Calculated properties

rev-vdW-DF2//r2SCAN+rVV10 predicts that HfCl4 adsorbed on a full inhibitor layer of p-toluidine (bound by toluidine → C7H8N* + ½ H2; 1.9 per nm²), less one molecule per cell, on bare Ru(0001) (1.57 nm² cell) (remark: not checked against measurements) has a molecular adsorption energy (negative if bound) of -2.63 eV.
rev-vdW-DF2//r2SCAN+rVV10 predicts that MoCl5 adsorbed on a full inhibitor layer of acetone (bound by acetone → C3H5O* + ½ H2; 3.4 per nm²), less one molecule per cell, on clean TiN(100) (1.78 nm² cell) (remark: not checked against measurements) has a molecular adsorption energy (negative if bound) of -3.45 eV.
transition-state theory on HSE06-D3(BJ)//r2SCAN+rVV10 gives the reaction O-H* + TiBr4 → O-TiBr3* + HBr at a full inhibitor layer of (dimethylamino)trimethylsilane (bound by SiMe3(NMe2) + H* → SiC3H9* + C2H7N; 2.8 per nm²) on a-SiO2 (4.1 OH/nm²) (1.45 nm² cell, gas at 10 Pa) (remark: not checked against measurements; one patch of a glass that a learned potential made; the slab has a lower form; with estimated vibrations) a log10 of the rate constant of the reaction from the adsorbed state in s⁻¹ (400 °C) of -3.6.
transition-state theory on rev-vdW-DF2//r2SCAN+rVV10 predicts that the reaction O-H* + ZrCl4 → O-ZrCl3* + HCl at a full inhibitor layer of aniline (bound by aniline + OH* → C6H6N* + H2O; 4.2 per nm²), less one molecule per cell, on amorphous HfO2 with 6.7 OH per nm² (1.19 nm² cell, gas at 10 Pa) (remark: not checked against measurements; one patch of a glass that a learned potential made; with estimated vibrations) has a log10 of the net rate per site in s⁻¹, ignoring competing reactions (150 °C) of -0.2, a log10 of the net rate per site in s⁻¹, ignoring competing reactions (250 °C) of 0.8 and a log10 of the net rate per site in s⁻¹, ignoring competing reactions (350 °C) of 0.5.
r2SCAN+rVV10 gives the reaction [C6H5N]H* + Hf(NMe2)4 → [C6H5N]Hf(NMe2)3* + HNMe2 (Hf(NMe2)4 = tetrakis(dimethylamido)hafnium) at a full inhibitor layer of aniline (bound by aniline → C6H6N* + ½ H2; 2.7 per nm²), less one molecule per cell, on bare W(110) (1.48 nm² cell) (remark: not checked against measurements) a transition-state energy (relative to the separated reactants) of -0.47 eV, an activation barrier (from the adsorbed state) of 0.61 eV, a reaction energy (from the separated reactants to the adsorbed products) of -1.17 eV and a reaction energy (from the separated reactants to the separated products) of -1.25 eV.
rev-vdW-DF2//r2SCAN+rVV10 predicts that the reaction HfCl4 → HfCl3* + Cl* at a full inhibitor layer of CF3C2H4SH (bound by CF3C2H4SH → C3H4SF3* + ½ H2; 6.1 per nm²) on bare Cu(111) surface (1.48 nm² cell) (remark: not checked against measurements; a higher saddle may lie on the way; a surface atom is drawn up, over an unknown barrier; an unconfirmed saddle) has a transition-state energy (relative to the separated reactants) of 2.95 eV, an activation barrier (from the adsorbed state) of 3.25 eV and a shift of the transition-state energy by the inhibitor (inhibited less uninhibited surface, each at its best site) of 3.59 eV.
transition-state theory on rev-vdW-DF2//r2SCAN+rVV10 predicts that the reaction Ru(PhEt)(Et-chd·H)* + H2 → RuH(PhEt)* + Et-chd·H2 on β-Si3N4(0001) with 6.0 OH and 6.0 NH per nm², carrying the product of O-H* + Ru(PhEt)(Et-chd) → O-Ru(PhEt)(Et-chd·H)* (1.50 nm² cell, gas at 10 Pa) (remark: not checked against measurements; a lower path may exist; the slab has a lower form) has a log10 of the net rate per site in s⁻¹, ignoring competing reactions (150 °C) of -7.7, a log10 of the net rate per site in s⁻¹, ignoring competing reactions (250 °C) of -5.6, a log10 of the net rate per site in s⁻¹, ignoring competing reactions (350 °C) of -4.2 and a log10 of the net rate per site in s⁻¹, ignoring competing reactions (450 °C) of -3.2.
transition-state theory on optB88-vdW//r2SCAN+rVV10 gives the reaction C5H4N* + H2O → pyridine + OH* at a full inhibitor layer of pyridine (bound by pyridine → C5H4N* + H*; 3.8 per nm²) on bare C54-TiSi2(001) (1.57 nm² cell, gas at 10 Pa) (remark: r2SCAN+rVV10 missed its lab check on layers' densities and losses; other bonds change too; the loss may only thin the layer; the slab has a lower form) a log10 of the net rate per site in s⁻¹, ignoring competing reactions (150 °C) of -1.7, a log10 of the net rate per site in s⁻¹, ignoring competing reactions (250 °C) of -1.0, a log10 of the net rate per site in s⁻¹, ignoring competing reactions (350 °C) of -0.6 and a log10 of the net rate per site in s⁻¹, ignoring competing reactions (450 °C) of -0.2.
transition-state theory on r2SCAN+rVV10 gives the reaction [C6H6N]* + Ru(tmm)(CO)3 → [C6H6N]Ru(tmm)(CO)2* + CO (Ru(tmm)(CO)3 = tricarbonyl(trimethylenemethane)ruthenium) at a full inhibitor layer of aniline (bound by aniline → C6H6N* + ½ H2; 3.0 per nm²), less one molecule per cell, on bare Rh(111) surface (0.99 nm² cell, gas at 10 Pa) (remark: not checked against measurements; from a constrained structure, not a true saddle; r2SCAN+rVV10's magnetism here may be an artefact; the product can fall back, so it assumes a further step that takes 1 s; with estimated vibrations) a log10 of the net rate per site in s⁻¹, ignoring competing reactions (150 °C) of 3.8, a log10 of the net rate per site in s⁻¹, ignoring competing reactions (250 °C) of 1.7 and a log10 of the net rate per site in s⁻¹, ignoring competing reactions (350 °C) of -0.8.
HSE06-D3(BJ)//r2SCAN+rVV10 gives MoO2Cl2 adsorbed on a full inhibitor layer of aniline (bound by aniline + OH* → C6H6N* + H2O; 3.6 per nm²), less one molecule per cell, on wurtzite CoO(0001) with 5.7 bridging OH per nm² (a model of cobalt's native oxide) (1.40 nm² cell) (remark: not checked against measurements; includes a rearrangement of the surface) a molecular adsorption energy (negative if bound) of -2.17 eV.
r2SCAN+rVV10 predicts that the reaction Si-H* + MoOCl4 → Si-(MoOCl4·H)* on (110) face of silicon in which every outermost atom carries one hydrogen atom (1.25 nm² cell) has a H-Mo distance at the transition state (a bond that the reaction forms) of 1.84 Å, a O-Si distance at the transition state (a bond that the reaction forms) of 2.34 Å, a Si-H distance at the transition state (a bond that the reaction breaks) of 1.64 Å and a lower bound on the transition state's imaginary frequency of 175 cm-1.
transition-state theory on optB88-vdW//r2SCAN+rVV10 predicts that the reaction C2H3O2* + H2 → AcOH + H* at a full inhibitor layer of acetic acid (bound by AcOH + OH* → C2H3O2* + H2O; 4.1 per nm²) on Mo native oxide, modeled as a-MoO3 with 4.1 OH/nm² (1.46 nm² cell, gas at 10 Pa) (remark: r2SCAN+rVV10 missed its lab check on layers' densities and losses; an upper limit; from a constrained structure, not a true saddle; one patch of a glass that a learned potential made; the reference surface relaxed to a lower form; with estimated vibrations) has a Arrhenius activation energy of the reaction from the adsorbed state (250 °C) of 1.45 eV, a log10 of the rate constant of the reaction from the adsorbed state in s⁻¹ (250 °C) of -2.3 and a log10 of the reaction probability per collision (250 °C) of -15.0.
transition-state theory on optB88-vdW//r2SCAN+rVV10 predicts that the reaction C6H17N2Si* → CH2* + C5H15N2Si* at a full inhibitor layer of bis(dimethylamino)dimethylsilane (bound by SiMe2(NMe2)2 → SiC6H17N2* + ½ H2; 2.0 per nm²) on bare Mo(110) surface (1.54 nm² cell) (remark: r2SCAN+rVV10 missed its lab check on layers' densities and losses; faster ways of decomposing weren't searched; the product can fall back, so it assumes a further step that takes 1 s; the products may lie far above their lowest places; with estimated vibrations) has a log10 of the net rate per site in s⁻¹, ignoring competing reactions (150 °C) of 2.4, a log10 of the net rate per site in s⁻¹, ignoring competing reactions (250 °C) of 1.8, a log10 of the net rate per site in s⁻¹, ignoring competing reactions (350 °C) of 1.4 and a log10 of the net rate per site in s⁻¹, ignoring competing reactions (450 °C) of 1.1.